Calculated properties

r2SCAN meta-GGA predicts that H_{i}–Be_{Ga} in CuAu-type In0.5Ga0.5As (q = 0, mostly random alloy modeled by alternating In/Ga (001) layers) (remark: such values missed their lab check; one k-point can split like atoms by about 0.3 eV) has an initial-state As 3d core-level binding energy shift relative to the pristine crystal, averaged over 2 atoms at 2.5 Å from the defect center (lower value of 2 inequivalent site types at that distance) of -0.16 eV, an initial-state chemical shift of the arsenic 3d binding energy, referenced to the perfect lattice, for the atom with the higher value of 2 distinct kinds lying 2.5 Å from the centre of the defect of 0.36 eV, an initial-state As 3d core-level binding energy shift relative to the pristine crystal for an atom 2.7 Å from the defect center of -0.21 eV, an initial-state As 3d BE shift vs. the perfect crystal (avg. of 2 atoms, 4.6 Å from defect center) of 0.03 eV and an initial-state As 3d core-level binding energy shift relative to the pristine crystal for an atom 5.2 Å from the defect center of -0.04 eV.